We ran r²SCAN on cobalt impurity at the (11-21)[1-100] symmetric tilt boundary in hexagonal close-packed ruthenium (solute swapped for a Ru atom 1.9 Å from the plane of the boundary, one per 0.84 nm² of boundary area) (remark: this method missed its lab check) and found that its segregation energy from a substitutional site in bulk Ru (negative if bound) is -0.20 eV.